Simulation summary

Ir2V [Cmcm]; LDA (VWN); density of states within about 0.2 eV of the Fermi level 0.966 states/eV per atom
InOSc2 [R-3m]; TPSS; theoretical band gap 0.00 eV
ZrSnSe2S2 [P-4], at 4.5 GPa; HSE06@PBE; theoretical band gap 1.76 eV
F6MoPb [P312], under uniaxial strain of -3% in the [0001] direction; PBEsol+SOC; largest spin moment on one atom 1.656 μB; largest orbital moment on one atom, in size 0.247 μB
BaMoSe3 [P63/mmc]; PBEsol (remark: doubtful); density of states within about 0.2 eV of the Fermi level 0.429 states/eV per atom
ordered CsMg0.5Cd0.5AgS2 [C222]; HSEsol; onset of strong absorption (10 per μm) 4.014 eV; reflectance at 589 nm 14.22 %; refractive index at 589 nm 2.211; extinction coefficient at 589 nm 0.000; refractive index at 193 nm 2.074; extinction coefficient at 193 nm 1.363
Mn5Pb2Al [I4/mmm]; HSE06 (remark: doubtful: it relaxed to a cell whose proportions differ from the given one's by over 8%); density of states within about 0.2 eV of the Fermi level 0.395 states/eV per atom; spin polarisation near the Fermi level -23.99 %; shear modulus (Hill average) 15.35 GPa; Young's modulus (Hill average) 40.78 GPa; elastic constant C11 110.3 GPa; elastic constant C12 19.66 GPa
Co7Ti [Fm-3m]; SevenNet-0 (machine-learned potential); volume 11.3 Å³/atom
La2GdAg [I4/mmm]; PBEsol; net moment 1.88 μB/atom
Mo2O8Zr [C2/m]; rev-vdW-DF2; mean electron mass 1.00 m_e
ordered Mg0.5Cd0.5S [Amm2]; PBEsol; volume 24.8 Å³/atom
Ba2Mg5Si3 [P4mm]; PET-MAD-S 1.6 (machine-learned potential); energy of formation -0.34 eV/atom
Al2Au3GaTa3Zn3 [P-1]; r²SCAN+SOC; density of states within about 0.4 eV of the Fermi level 0.381 states/eV per atom
BaGe2PdRu [I-4m2]; r²SCAN; volume 21.7 Å³/atom
B3Os2 [P63/mmc]; LDA; energy of formation -0.26 eV/atom
EuPt5 [P6/mmm]; PET-OMat-S (machine-learned potential); shear modulus (Hill average) 70.29 GPa; Young's modulus (Hill average) 184.4 GPa; elastic constant C11 231.9 GPa; elastic constant C12 107.7 GPa; elastic constant C13 120.2 GPa; elastic constant C33 334.0 GPa
NiPt7 [Fm-3m]; HSE06 (remark: doubtful: the run may have ended in a false, metastable or unconverged electronic or spin state); net moment 0.53 μB/atom
O3Y [Cmcm]; BLYP; volume 12.2 Å³/atom
NbS6SnTi [P-31c]; r²SCAN+D3(BJ); volume 21.0 Å³/atom
Ti2FeCo9 [P4/mmm]; EAM (force field) (remark: without LO-TO splitting); top optical phonon 327 cm-1
NiPd2Rh7 [C2], under biaxial strain of +0.8% in the (001) plane; HSE06; net moment 1.15 μB/atom
HgPbSe2 [I-42d]; r²SCAN; volume 34.5 Å³/atom
Ru2CoPt4Al [P4/mmm]; PBEsol (remark: not the ground state); bulk modulus 266 GPa
AlGeO6Ta [P42nm]; PBEsol; energy of formation -2.56 eV/atom